Crystal, Space group, Case, Method, Remark, Result
non-crystalline Al₂O₃ carrying 7.2 fluorine atoms per nm² of surface, -, surface F atom (bonded to 2 Al; 1.3 Å below the surface's top heavy atom; one of 2 alike), r2SCAN+rVV10, "one small patch, and a learned potential made the glass; the surface is metastable, as it has a lower form", shortest bond length F-Al 1.78 Å; longest bond length F-Al 1.84 Å
hydroxylated monoclinic HfO₂(001) surface (7.6 bridging OH/nm²), -, "O atom (in C5H7O2; bonded to C; accepting 2 H bonds from O) of reacted acetylacetone (enol) (split into C5H7O2 (on Hf) and H (on O)), coverage 0.95 × 10¹⁴ cm⁻²", PBEsol ΔSCF on r2SCAN+rVV10 geometries, "its lab check passed, but had no case like this; other products may be lower", "core-level O 1s binding energy (from the vacuum level of the adsorbate-free surface, calibrated to one measured line) 536.26 eV; core-level O 1s binding-energy shift (relative to the substrate's own line) 0.86 eV"
adsorbate-free CoSi₂(111) cut to expose an intact Si-Co-Si sandwich layer, -, "Al atom (in C4H10AlO; bonded to O and C, and to Co of the surface) of reacted AlMe2(OiPr) (split into C4H10AlO (on Co and Si) and CH3 (on Si)), coverage 0.91 × 10¹⁴ cm⁻²", r2SCAN+rVV10, other products may be lower, bond length Al-O 1.86 Å; bond length Al-C 1.94 Å; bond length Al-Co (to the surface) 2.33 Å; height above the adsorbate-free surface's top heavy atom 1.7 Å
Al₃Ta(110) slab with one Ti atom substituted at the Ta site 4.0 Å below its Al-terminated surface, -, -, rev-vdW-DF2, -, height of Ti above the clean surface's top atoms -3.98 Å; displacement of Ti from the lattice site 0.00 Å; distance from Ti to the nearest Al 2.70 Å; Bader charge of Ti 0.73 e; largest displacement of a host atom 0.02 Å
clean copper (111) surface, -, "reaction [C6H6N]* + HfCp2Cl2 → Cl* + [C6H6N]Hf(C5H5)2Cl (HfCp2Cl2 = dichlorobis(cyclopentadienyl)hafnium) at a full inhibitor layer of aniline (bound by aniline → C6H6N* + ½ H2; 5.4 per nm²), less one molecule per cell,, 1.48 nm² periodic slab model", r2SCAN+rVV10, "not checked against measurements; a surface atom is drawn up, over an unknown barrier", reaction energy (from the separated reactants to the adsorbed products) 1.13 eV; reaction energy (from the separated reactants to the separated products) 2.30 eV
In-Ga-O in the amorphous phase (In:Ga at. ratio 1:5), -, "In atom (with a share of the trapped electrons; neighbours O at 2.16, 2.19, 2.48 and 2.56 Å; nearest metal Ga at 2.61 Å; 1.82 Å from the defect) at an O vacancy holding one H (charge -1; as H on metal; the missing O was bonded to 3 Ga; nearest metals Ga at 1.6 Å, In at 1.8 Å, Ga at 2.1 Å, Ga at 3.1 Å and Ga at 3.4 Å)", r²SCAN, "such values missed their lab check, which had only other elements; a learned potential made the glass; metals trap two of the electrons, and in HSE06 such forms are almost never as stable as charge +1; the sign means little, as η is near 1", quadrupole coupling C_Q of ¹¹⁵In 296 MHz; field-gradient asymmetry η 0.91
SiCH₃(ads) → CH₃(ads) + Si(ads) on the Ru(0001) surface, -, -, harmonic transition-state theory on RPBE//rev-vdW-DF2, -, "log10 of the forward rate constant in s⁻¹ (200 °C) -2.1; log10 of the forward rate constant in s⁻¹ (300 °C) 0.4; log10 of the forward rate constant in s⁻¹ (400 °C) 2.1; log10 of the backward rate constant in s⁻¹ (300 °C, per site at unit coverages) 7.2"
Ga-Zn-O in the amorphous phase (Ga:Zn at. ratio 2:1), -, "O vacancy holding one H (charge 0; as H on metal; the missing O was bonded to 2 Ga and 1 Zn; nearest metals Ga at 1.6 Å, Ga at 1.8 Å, Zn at 2.1 Å, Ga at 3.2 Å and Ga at 3.3 Å)", LAK on r2SCAN geometries, not checked against measurements; a learned potential made the glass; this form is never the stable one in HSE06, "standard deviation of the whole ESR pattern from In, Ga and H hyperfine splittings 52.3 mT; standard deviation of the whole ESR pattern from In, Ga and H hyperfine splittings (without the nucleus that adds most) 31.4 mT; participation ratio of the spin (as a share of a cell of about 170 atoms) 0.047"
Ti(CH3CH(CH3)O)4 adsorbed on Si-terminated C54-TiSi2(111), -, -, RPBE//rev-vdW-DF2, the same calculation in rev-vdW-DF2 missed its lab check, "adsorption energy (negative if bound) 0.54 eV; formation energy (against Ti(s), CH4(g), H2O(g) and H2(g)) 7.31 eV"
gaseous ZnCl(OCH2CF3), -, "name: chloro(2,2,2-trifluoroethoxo)zinc", binary-encounter-Bethe (BEB) theory on Hartree-Fock orbitals with an ωB97M-V threshold, not checked against measurements, peak total electron-impact ionization cross section 12.8 Å²; electron energy at the peak of the ionization cross section 100 eV
amorphous In-Ga-Zn-O (In:Ga:Zn = 1:1:4), -, "O atom (bonded to 1 In and 3 Zn; 2.76 Å from the defect) at interstitial H (charge -1; as H on metal; nearest metals Zn at 1.6 Å, Zn at 1.8 Å, In at 2.9 Å, Zn at 3.0 Å and In at 3.3 Å)", HSE06 on r2SCAN geometries, such values missed their lab check; a learned potential made the glass; usually not the lowest form at this charge, quadrupole coupling C_Q of ¹⁷O -2.42 MHz
gaseous (diisopropylamino)silane (SiH3(NiPr2)), -, "Si atom (bonded to 3 H and N), single molecule in vacuum", r2SCAN ΔSCF on r2SCAN+rVV10 geometries, -, "core-level Si 2p3/2 binding energy (from the vacuum level, calibrated to one measured line) 106.41 eV; core-level Si 2p3/2 binding-energy shift (relative to Si bonded to 4 H in gaseous SiH4) -0.69 eV; initial-state part of the Si 2p3/2 shift (relative to Si bonded to 4 H in gaseous SiH4) -0.22 eV; final-state (screening) part of the Si 2p3/2 shift (relative to Si bonded to 4 H in gaseous SiH4) -0.47 eV"
wurtzite ZnO, P63mc, "Bi on Zn's site, charge +1, no free-carrier scattering, 1e20 defects/cm³", r2SCAN + T-matrix and Boltzmann transport, this method missed its lab check on dopants that give free carriers; the longest shear waves are probably too slow, mean phonon-defect scattering rate from the mass change alone (0.5 THz) 0.065 ns⁻¹; mean phonon-defect scattering rate from the mass change alone (1 THz) 1.3 ns⁻¹
the reactant complex of the gas-phase ligand exchange Rh(CH2CHCH2)(CO)2 + Zn(C2H5)2 → Rh(C2H5)(CO)2 + Zn(CH2CHCH2)(C2H5), -, singlet, ωB97M-V//ωB97X-D3(BJ), not checked against measurements, enthalpy at 298 K relative to the separated reactants -30.7 kJ/mol
gas-phase ion-pair formation e⁻ + nBuSH → CH3CH2CH2CH2S⁺ (rearranged) + H⁻ + e⁻, -, parent molecule: 1-butanethiol, PBE0-D3(BJ)//ωB97X-D3(BJ), not checked against measurements, thermochemical threshold energy at 0 K 9.03 eV
gas-phase reaction Al(CH3CH(CH3)O)(C2H5)2 → Al(C2H5)2 + CH3CH(CH3)O, -, -, a collision-limit estimate on PBE0-D3(BJ) with Lindemann falloff, not checked against measurements, "log10 of an upper bound on the rate constant in s⁻¹ (300 °C, in 100 Pa of N2) -22.2"
one extra Sn atom in 7% F fluorosilicate glass (SiOF), -, "in the 0 charge state, mean over the most stable site of each cell", PBEsol on r2SCAN geometries, not checked against measurements; the glass is a bond-switching model, solution energy (against bulk Sn) 2.74 eV; solution energy (against a free Sn atom) -0.83 eV
the gas-phase dissociation MoOCl(NH2) → MoOCl + NH2, -, -, ωB97M-V//ωB97X-D3(BJ), not checked against measurements; a ground state's spin is unsure, bond dissociation energy at 0 K 3.73 eV
an isolated pair of neutral B and S atoms, -, "lowest electronic state found, spin-unrestricted", scalar-relativistic r2SCAN, -, expectation value of S² (0.07 Å apart) 3.75; expectation value of S² (0.1 Å apart) 3.75; expectation value of S² (0.125 Å apart) 0.75; expectation value of S² (0.15 Å apart) 0.75; expectation value of S² (0.2 Å apart) 0.75; expectation value of S² (0.25 Å apart) 0.75
bixbyite In₂O₃, -, "substitutional C impurity at the O site, energetically preferred configuration in each charge state", HSE06, not checked against measurements, "lowest principal value of the elastic dipole (positive if it expands the crystal) (charge +2, Fermi level at the valence band top) 8.5 eV; middle principal value of the elastic dipole (positive if it expands the crystal) (charge +2, Fermi level at the valence band top) 17.7 eV; highest principal value of the elastic dipole (positive if it expands the crystal) (charge +2, Fermi level at the valence band top) 19.1 eV"
ordered In₀.₇₅Al₀.₂₅As, P-43m, "substitutional Sb impurity at the Al site, ordered alloy", DD-RSH-CAM, -, highest stable charge 2 e; lowest stable charge 0.00 e
"Al₀.₇₅Sc₀.₂₅N (wurtzite), Ti content 12.5% of cation sites, compensating cation vacancies 4.17% of cation sites", -, "0 GPa, one Al₂₈Sc₁₂Ti₆N₄₈ quasirandom supercell, lowest of the unconstrained ferroelectric switching paths found, 48 formula units", r2SCAN+rVV10, the saddle is unconfirmed, volume per cation site (at the transition state) 21.68 Å³; c/a ratio (at the transition state) 1.261; theoretical band gap (at the transition state) 1.58 eV
gas-phase reaction BiH2(OH) → BiH + H2O, -, -, PBE0-D3(BJ), not checked against measurements; spin-orbit coupling is treated only roughly, reaction enthalpy at 298 K -7.1 kJ/mol; reaction entropy at 298 K and 1 bar 118 J/(mol K)
theta-Ni2Si, P63/mmc, r2SCAN structure, PBEsol, the lattice has imaginary phonons at 295 K in one or more functionals, ballistic conductance per area (across the (0001) plane) 0.843 ×10¹⁵ S/m²; ballistic conductance per area (across the (10-10) plane) 0.993 ×10¹⁵ S/m²; ballistic conductance per area (across the (11-20) plane) 0.978 ×10¹⁵ S/m²; ballistic conductance per area (across the (10-11) plane) 0.937 ×10¹⁵ S/m²